vdW-DF-cx gives TlAlPo2 in I4/mcm an incompressibility of 28 GPa.

EAM (force field) predicts that Fe5Co3PtNi in P4mm (remark: doubtful: it relaxed to a cell whose proportions differ from the given one's by over 8%) has an incompressibility of 191 GPa.

DFT-PBEsol gives YSc2Al in P4mm an incompressibility of 60 GPa.

PET-OMat-S (machine-learned potential) gives In2Al5GaSb2As6 in Fmm2 an incompressibility of 56 GPa.